Calculated properties

Compound  Symmetry  System  Theory  Remark  Result
β-Si3N4(0001) with 6.0 NH2 and 6.0 NH per nm²  -  reaction N-H* + N-AlMe(OiPr)* → (N)2Al(OiPr)* + CH4 (later ligand exchange; following N-H* + AlMe2(OiPr) → N-AlMe(OiPr)* + CH4; the grafted Al is bonded to one N and two NH2 of the surface), 1.50 nm² cell  transition-state theory on RPBE//r²SCAN+rVV10  r2SCAN+rVV10 missed its lab check on barriers; a higher saddle may lie on the way; other bonds change too  log10 of the rate constant of crossing the barrier in s⁻¹ (100 °C) 3.8; log10 of the rate constant of crossing the barrier in s⁻¹ (200 °C) 5.8; log10 of the rate constant of crossing the barrier in s⁻¹ (300 °C) 7.1; log10 of the rate constant of crossing the barrier in s⁻¹ (400 °C) 8.0
Ga-Zn-O in the amorphous phase (Ga:Zn at. ratio 1:2)  -  O atom (bonded to 1 Ga and 2 Zn; 3.04 Å from the defect) at an O vacancy (charge 0; the missing O was bonded to 2 Ga and 2 Zn; nearest metals Ga at 1.5 Å, Zn at 1.5 Å, Ga at 1.9 Å, Zn at 2.9 Å and Ga at 3.5 Å)  DFT (r2SCAN)  not checked against measurements; a learned potential made the glass; with the core hole its sign may differ  initial-state O 1s binding-energy shift (relative to its element's mean in the defect-free film) -0.87 eV; initial-state O 1s binding-energy shift (relative to the same atom without the defect) -0.18 eV
fluorinated MgO(111), with 13.1 F per nm²  -  reaction MgCl* + F* + SiCl4(g) → MgCl2* + SiFCl3(g) at a top Mg atom (originally bonded to 3 O and 3 F), 1.22 nm² cell  r²SCAN+rVV10  not checked against measurements; a state may be metastable  reaction energy of the ligand's uptake 0.33 eV
C_O with added H near the a-Al2O3/a-InGa3Zn2O8 interface  -  at a depth of 1.0 Å in amorphous InGa3Zn2O8 from interface 1  DFT (r2SCAN)  one site in one model; includes a wider rearrangement of the stack; the passivant doesn't stay bonded at the defect; its depth differs with its charge; not checked against measurements  binding energy (positive if bound) relative to a free H atom (charge +2 before and after) 2.65 eV
cubic AlOs  Pm-3m  self-supporting film (orientation (110), thickness 2.33 nm), number of atomic layers N = 11  PBEsol on rescaled r²SCAN geometries  -  density of states at the Fermi level 0.768 states/(eV atom)
the reaction H2O2* → OOH* + H* on Ir(111) precovered with 7.8 CO per nm²  -  1.03 nm² cell  rev-vdW-DF2  this method missed its lab check on clean surfaces' barriers; the layer rearranges into a higher form than its reference, and a lower one may exist; it binds differently on the clean surface  energy of the transition state less that on the clean surface, both relative to the gas 0.29 eV
non-crystalline In–Ga–Zn oxide with [In]:[Ga]:[Zn] = 3:1:1  -  Zn atom (bonded to 4 O at 1.87 to 2.06 Å), non-defective cell, melt-quench realization 5  LAK on r²SCAN geometries  such values missed their lab check; a learned potential made the glass  quadrupole coupling C_Q of ⁶⁷Zn 30.4 MHz
bare tetragonal SrTiO3(001), SrO-ended  -  ordered monolayer of the sulfonic acid C6H6O3S (R-SO3H → RSO3* + H*, R = phenyl, H* on a surface anion)  r²SCAN+rVV10 on rev-vdW-DF2 geometries  this kind of calculation missed its lab check; at one density or more, includes a rearrangement of the surface  packing density with the lowest energy per molecule (out of 2.2, 3.3 and 4.95) 2.20 molecules/nm²